Calculated properties

PW91+SOC gives trigonal AlScN2 (P3m1) (remark: doubtful) a conduction-band effective mass of 0.79 m_0.
DFT-PBEsol gives cubic HgF2 (at 6 GPa) a conduction-band effective mass of 0.27 m_0.